crystal	system	functional	result
orthorhombic antipolar Hf0.5Zr0.5O2 (space group No. 61, Pbca) containing silicon on 6.25% of its cation sites	film constrained in plane to the (111) net of the polar phase, biaxially strained by +3%, own lowest-energy orientation, alloy modeled by one Hf15Zr15Si2O64 SQS	r²SCAN+rVV10	mean Bader charge on Si atoms 3.28 e; mean Bader charge on Hf atoms 2.73 e; mean Bader charge on Zr atoms 2.69 e; mean Bader charge on O atoms -1.37 e
orthorhombic antipolar HfO2 (space group No. 61, Pbca) containing silicon on 6.25% of its cation sites	film constrained in plane to the (111) net of the polar phase, biaxially strained by -2%, own lowest-energy orientation, alloy modeled by one Hf30Si2O64 SQS	r²SCAN+rVV10	mean Bader charge on Si atoms 3.28 e; mean Bader charge on Hf atoms 2.73 e; mean Bader charge on O atoms -1.38 e
orthorhombic antipolar ZrO2 (space group No. 61, Pbca) containing silicon on 6.25% of its cation sites	film constrained in plane to the (001) net of the polar phase, biaxially strained by -2%, own lowest-energy orientation, alloy modeled by one Zr30Si2O64 SQS	r²SCAN+rVV10	mean Bader charge on Si atoms 3.28 e; mean Bader charge on Zr atoms 2.69 e; mean Bader charge on O atoms -1.36 e
t-Hf0.5Zr0.5O2 (space group P42/nmc) with 3.12% Si on cation sites and 1.56% uncompensated V_O per O site	zero external stress, random alloy modelled by one Zr16Hf15SiO63 SQS	r²SCAN+rVV10	mean Bader charge on Si atoms 3.30 e; mean Bader charge on Hf atoms 2.74 e; mean Bader charge on Zr atoms 2.63 e; mean Bader charge on O atoms -1.37 e
antipolar orthorhombic (Pbca) ZrO2 with Si on 12.5% of the cation sites, with the dopants filling adjacent cation planes in turn, normal to the polar phase's b axis	stress-free, Zr28Si4O64 cell	r²SCAN+rVV10	mean Bader charge on Si atoms 3.30 e; mean Bader charge on Zr atoms 2.69 e; mean Bader charge on O atoms -1.38 e
silicon-doped monoclinic Hf0.5Zr0.5O2, S.G. P21/c, 3.12% cation-site doping, 3.12% of O sites vacant and uncompensated	zero external stress, random alloy modelled by one Zr16Hf15SiO62 SQS	r²SCAN+rVV10	mean Bader charge on Si atoms 1.95 e; mean Bader charge on Hf atoms 2.71 e; mean Bader charge on Zr atoms 2.60 e; mean Bader charge on O atoms -1.36 e